We ran LAK on r2SCAN geometries on an In atom (bonded to 5 O; 3.91 Å from the defect) at an O vacancy holding one H (charge +1; as H on metal; the missing O was bonded to 2 In and 1 Ga; nearest metals In at 2.0 Å, In at 2.4 Å, Ga at 2.4 Å, Ga at 3.2 Å and Zn at 3.5 Å) in a-In–Ga–Zn–O with cation ratio In:Ga:Zn = 3:1:2 (remark: such values missed their lab check, which had only other elements; a learned potential made the glass; the sign means little, as η is near 1) and found that its C_Q (e²qQ/h) of ¹¹⁵In is 137 MHz.

We ran harmonic transition-state theory on RPBE//rev-vdW-DF2 on loss of one H atom from adsorbed CH3CCH to the surface, forming CH2CCH* and H*, on Al-terminated RuAl(100) and found that its log10 of the reverse rate constant in s⁻¹ at 300 °C, per site at unit coverages is 1.7 and its log10 of the reactive sticking coefficient at 300 °C is -8.8.

When the 9 O atoms (those within 4 Å of the defect) at an O vacancy (charge +2; the missing O was bonded to 3 In and 1 Ga; nearest metals In at 2.2 Å, In at 2.3 Å, Ga at 2.3 Å, In at 2.7 Å and In at 3.4 Å) in a-InGaZnO4 (cooling rate 270 K/ps) is calculated with DFT-r2SCAN (remark: not checked against measurements; a learned potential made the glass; the structure isn't a minimum in HSE06; without the cell's charged background, about 0.2 eV higher per unit of positive charge), the mean O 1s binding energy shift in the initial-state approximation, relative to the same atoms without the defect is 0.32 eV.

We ran r2SCAN+rVV10 on ferroelectric t-BaTiO3(001) (P4mm) between (001)-oriented chromium plates with no voltage across them (16 cation planes thick, ending in TiO2 below and BaO above, bcc Cr strained to fit the film, single domain, polarized away from the top interface, reached by spontaneous reversal from the opposite polarity, planes counted from the interface that the polarization points away from) (remark: not checked against measurements) and found that its mean net Bader charge on the cations of cation layer 1 is 1.45 e, its mean net Bader charge on the cations of cation layer 2 is 2.19 e, its mean net Bader charge on the cations of cation layer 3 is 1.56 e, its mean net Bader charge on the cations of cation layer 4 is 2.24 e, its mean net Bader charge on the cations of cation layer 5 is 1.56 e and its mean net Bader charge on the cations of cation layer 6 is 2.27 e.

We ran LAK on r2SCAN geometries on a Zn atom (bonded to 4 O at 1.90 to 2.08 Å) in amorphous In-Zn oxide (In:Zn = 2:1) (defect-free, quenched sample 2) (remark: such values missed their lab check; a learned potential made the glass; the sign means little, as η is near 1) and found that its ⁶⁷Zn NMR quadrupolar coupling parameter C_Q is 24.7 MHz.

When interstitial C in zincblende SiGe (space group F-43m) (an ordered alloy, charge -1, Cs symmetry, local vibrational mode: the 3rd highest of 3, mostly of atoms other than the defect's C) is calculated with HSE06 at r2SCAN's lattice, the vibrational wavenumber in the harmonic approximation using a cell with 64 sites and a single k point is 497 cm^-1.

When AlN (space group P63mc) (hexagonal wurtzite, hydrostatic pressure held at 8 GPa, shear in the (0001)[1-100] system, other stresses kept at their hydrostatic values, stress and strain zeroed after pressurization) is calculated with RPBE, the shear component of the Cauchy stress at an imposed shear strain of 1.4% is 1.58 GPa, the shear component of the Cauchy stress at an imposed shear strain of 3.5% is 3.92 GPa, the shear component of the Cauchy stress at an imposed shear strain of 7% is 7.61 GPa, the shear component of the Cauchy stress at an imposed shear strain of 10.5% is 10.9 GPa, the shear component of the Cauchy stress at an imposed shear strain of 14% is 13.6 GPa and the shear component of the Cauchy stress at an imposed shear strain of 17.5% is 15.8 GPa.

When aluminum-doped R3m InGaZnO4 with a dopant concentration of 3.1×10²¹ cm⁻³ (25% of the zinc sites) (host crystal with unmixed Ga and Zn layers at its undoped r2SCAN lattice constants, regularly spaced neutral dopants, without spin-orbit effects) is calculated with TASK on r2SCAN geometries (remark: the same calculation in HSE06 missed its lab check), the Moss–Burstein shift from rigid-band filling of the pure host to the same electron concentration is 1.906 eV, the optical effective mass of the undoped host in the rigid-band approximation at the same electron concentration is 0.655 mₑ and the unscreened ħω_p (undoped host, rigid bands, same electron concentration) is 2.54 eV.

We ran r2SCAN on r2SCAN+rVV10 geometries on a surface W atom (bonded to 10 W, and to In of the adsorbate; level with the adsorbate-free surface's top heavy atom; one of 4 alike) beside reacted InMe3 (split into CH3In (on W) and 2 × CH3 (on W)) on clean (110) surface of tungsten (coverage 0.88 × 10¹⁴ cm⁻²) (remark: other products may be lower) and found that its Bader charge on W in the ground state is -0.09 e, its net Bader charge of the core-ionized tungsten atom, core-hole charge included is -0.70 e and its peak-to-peak variation of the initial-state tungsten 4f7/2 shift among like atoms is 0.24 eV.

We ran ωB97M-V//ωB97X-D3(BJ) on the gas-phase reaction Ru(C2H5)Cp(CO)2 + C6H5OH → Ru(OC6H5)(C2H5)(CO)2 + CpH (second reactant: a molecular model of a phenolic hydroxyl; surface modeled: an oxidised carbon mask, or a resist) (remark: not checked against measurements; the saddle lies below the separated products; part of the path wasn't followed, so the barrier may be higher) and found that its 298 K activation enthalpy for the singlet channel measured from the separated-reactant asymptote is 123.0 kJ/mol.

When the reaction Ru(tmm)(CO)3 → RuC7H6O3* (in which its C bonds to the surface's O; Ru(tmm)(CO)3 = tricarbonyl(trimethylenemethane)ruthenium) on hydroxylated m-ZrO2(-111), bridging OH coverage 4.5 nm⁻² (1.33 nm² supercell, gas pressure 10 Pa) is calculated with transition-state theory on r2SCAN+rVV10 (remark: this method missed its lab check on sticking probabilities; the product can fall back, so it assumes a further step that takes 1 s; with estimated vibrations), the log10(r_net / s⁻¹) per site at 150 °C, competing reactions neglected is -7.4, the log10(r_net / s⁻¹) per site at 250 °C, competing reactions neglected is -8.7, the log10(r_net / s⁻¹) per site at 350 °C, competing reactions neglected is -9.6 and the log10(r_net / s⁻¹) per site at 450 °C, competing reactions neglected is -10.2.

We ran DFT-HSE06 on Ga0.75Sc0.25N (wurtzite), Lu content 16.7% of cation sites (zero stress, one Ga28Sc12Lu8N48 special quasirandom structure (SQS)) (remark: this method missed its lab check) and found that its theoretical E_gap (counting any defect levels) is 3.46 eV.

We ran ωB97X-D3(BJ) on gaseous SiH2ClBr (name: bromochlorosilane) and found that its silicon–hydrogen distance (centre to ligand) is 1.472 angstrom, its d(Si–Cl) is 2.039 angstrom, its d(Si–Br) is 2.199 angstrom, its Br–Si–Cl interatomic angle is 110 degrees, its Br–Si–H interatomic angle is 109 degrees and its Cl–Si–H interatomic angle is 109 degrees.

We ran optB86b-vdW on the MoSSe/WSe2 bilayer (AbA CaC stacking, top layer ordered Se-Mo-S from the interface outward) (stacking written from the bottom layer up, anion sites capitalized, lattice mismatch fully accommodated by strain) (remark: not checked against measurements) and found that its electrostatic potential jump from the vacuum below to the vacuum above is -736.1 mV, its rigid-layer shear mode frequency is 16.7 cm^-1 and its layer-breathing phonon frequency with the layers treated as rigid is 28.5 cm^-1.

When VIr3 (space group Pm-3m) (Fuchs–Sondheimer p = 0, no grain-boundary scattering, averaged over orientations) is calculated with RPBE + a Boltzmann size-effect model (remark: not checked against measurements; its bulk resistivity comes from a calculation that missed its lab check), the resistivity at 295 K for a film thickness of 5 nm is 23.2 μΩ·cm, the resistivity at 295 K for a film thickness of 10 nm is 18.0 μΩ·cm, the resistivity at 295 K for a film thickness of 20 nm is 15.3 μΩ·cm and the resistivity at 295 K for a film thickness of 50 nm is 13.6 μΩ·cm.

When InP (F-43m) with S replacing 1.56% of the P atoms (3.1×10²⁰ cm⁻³) (periodically repeated neutral impurity, at the pure host's r2SCAN+rVV10 lattice constants, SOC not included) is calculated with TASK on r2SCAN geometries (remark: not checked against measurements), the number of free electrons per dopant atom is 1.

When the gas-phase reaction Nb(iBu)Cl4 → NbCl4 + iBu is calculated with ωB97M(2)//PBE0-D3(BJ) (remark: not checked against measurements), the bond dissociation enthalpy (BDE) at 298 K is 167.5 kJ/mol.

When an O atom (bonded to 3 Zn; 3.23 Å from the defect) at an O vacancy (charge 0; the missing O was bonded to 2 Ga and 2 Zn; nearest metals Ga at 1.4 Å, Ga at 1.6 Å, Zn at 2.1 Å, Zn at 2.5 Å and Zn at 3.3 Å) in a-In–Ga–Zn–O with cation ratio In:Ga:Zn = 1:3:6 is calculated with DFT-r2SCAN (remark: not checked against measurements; a learned potential made the glass; with the core hole its sign may differ), the initial-state ΔBE(O 1s) vs. the O mean in the defect-free film is -0.74 eV and the change in the atom's initial-state O 1s binding energy on introducing the defect is 0.12 eV.

When an In atom (neighbours O at 2.10, 2.11, 2.11, 2.20 and 2.35 Å; nearest metal In at 3.08 Å; 2.36 Å from the defect) at an O vacancy (charge +1; the missing O was bonded to 1 In, 1 Ga and 2 Zn; nearest metals Ga at 1.7 Å, Zn at 2.3 Å, In at 2.4 Å, Zn at 2.5 Å and Zn at 3.3 Å) in a-In–Ga–Zn–O with cation ratio In:Ga:Zn = 4:1:1 is calculated with HSE06 on r2SCAN geometries (remark: a learned potential made the glass; it may ionize in a larger cell; this form is never the stable one in HSE06), the atomic s spin population ρ_s in the PAW sphere is 0.016 electrons, the p-electron spin moment of the atom within its PAW sphere is 0.019 electrons and the on-site d spin population (PAW sphere) is 0.007 electrons.

We ran r2SCAN-D4//ωB97X-D3(BJ) on the gas-phase ion-pair formation e⁻ + In(iPr)3 → In(iPr)2⁺ + iPr⁻ + e⁻ (remark: not checked against measurements) and found that its thermodynamic threshold (T = 0 K) is 7.88 eV.

When [ZnCl3(OH)]²⁻(aq) (tetrahedral, spin multiplicity 1) is calculated with ωB97M-V/SMD//B3LYP-D4 with no outer waters, the q_IAO(Zn) is 1.43 e, the IAO charge per coordinated Cl (avg.) is -0.85 e, the sum of IAO atomic charges over the OH ligand is -0.87 e and the IAO charge on the most positive H is 0.364 e.

We ran HSE06 on r2SCAN geometries on slip by 1/3[1-100] on (0001) in ZnS (space group P63mc) (cut through the narrowly spaced double layer, i.e. the glide set) (remark: not checked against measurements) and found that its unstable stacking fault energy γ_usf with relaxation only normal to the slip plane is 772 mJ/m² and its generalized stacking fault energy (GSFE) at the end of the slip path, relaxed only normal to the fault plane is -6.7 mJ/m².

When an O atom (bonded to 3 Ga; 3.54 Å from the defect) at interstitial H (charge -1; as a hydroxyl; nearest metals Zn at 2.4 Å, Ga at 2.4 Å, Ga at 2.9 Å, Ga at 3.1 Å and Ga at 3.6 Å) in amorphous oxide of Ga and Zn in the atomic ratio 5:1 is calculated with LAK on r2SCAN geometries (remark: such values missed their lab check; a learned potential made the glass; metals trap two of the electrons, and in HSE06 such forms are almost never as stable as charge +1; includes a lasting rearrangement of the glass), the C_Q(¹⁷O) is 5.49 MHz.

We ran CCSD(T)//ωB97X-D3(BJ) on the gas-phase dissociative ionization e⁻ + AsH(tBu) → As(tBu)⁺ (rearranged) + H + 2 e⁻ (remark: not checked against measurements) and found that its thermodynamic threshold (T = 0 K) is 10.82 eV.

When gaseous [V(OMe)4]2 is calculated with ωB97M-V//PBE0-D3(BJ) (remark: a ground state's spin is unsure), the ΔE(BS singlet − triplet) is 0.3 kJ/mol.

When α-cristobalite SiO2(101) precovered with 4.9 F/nm², with a further 2.5 HF/nm² adsorbed (in-plane supercell area: 1.63 nm2) is calculated with r2SCAN+rVV10 (remark: a rebuilt layer, which a real surface needn't reach), the mean QTAIM (Bader) atomic charge of added H bonded to 1 O is 0.64 e and the average H–O bond length of added H bonded to 1 O is 0.966 angstrom.

We ran transition-state theory on optB88-vdW//r2SCAN+rVV10 on MoCl5 adsorbed on wurtzite CoO(0001) with 5.7 bridging OH per nm² (a model of cobalt's native oxide) (1.40 nm² cell) (remark: not checked against measurements; includes a rearrangement of the surface; this method nearly closes the oxide's gap) and found that its Arrhenius desorption activation energy of the intact molecule at 250 °C is 4.18 eV, its log10(k_des/s⁻¹) for molecular desorption at 150 °C is -32.3, its log10(k_des/s⁻¹) for molecular desorption at 250 °C is -22.8, its log10(k_des/s⁻¹) for molecular desorption at 350 °C is -16.3 and its log10(k_des/s⁻¹) for molecular desorption at 450 °C is -11.7.

We ran scalar-relativistic MP2 on the fluorine–hafnium neutral-atom pair in isolation (energies in the center-of-mass system, classical scattering by the repulsive branch of the lowest state identified) (remark: not checked against measurements) and found that its momentum-transfer cross section at 100 eV is 2.87 Å², its momentum-transfer cross section at 300 eV is 1.78 Å², its momentum-transfer cross section at 1000 eV is 0.953 Å² and its momentum-transfer cross section at 3000 eV is 0.471 Å².

When a substitutional Ga impurity at the Y site in YAl3N4 (space group Cm) (ordered structure, atoms exchanged with the bulk elements) is calculated with r2SCAN with HSE06 band edges (remark: not checked against measurements), the defect formation energy with E_F halfway between the VBM and CBM is 0.51 eV and the lowest-formation-energy charge state at midgap is 0.00 e.

We ran DFT-r2SCAN on interstitial O in amorphous Ga-Zn oxide (Ga:Zn = 1:2) (at a site where it rests at charge 0 as a peroxide ion, with O bonded to Ga at 1.95 Å, Zn at 2.07 Å, Zn at 2.25 Å, and O bonded to Zn at 2.07 Å, Zn at 2.09 Å) (remark: a learned potential made the glass; not checked against measurements, and a related check on crystals missed; one site in one model) and found that its (0/2−) thermodynamic transition level above the valence band edge is 0.31 eV.

When a single rhodium atom on the (100) face of tantalum is calculated with DFT-PBEsol (remark: the same calculation in r2SCAN+rVV10 missed its lab check on barriers), the lowest-barrier direction's hop activation energy is 1.861 eV and the barrier for replacement of a surface-layer atom by the adatom (exchange process) is 2.109 eV.

We ran PBE0-D3(BJ) on the gas-phase reaction Cu(NEtMe) → Cu(NHMe) + C2H4 (remark: not checked against measurements) and found that its ΔH^‡(298 K), single step is 208.5 kJ/mol and its S_TS − S_reactants at 298 K and 1 bar, single step is -6 J/(mol K).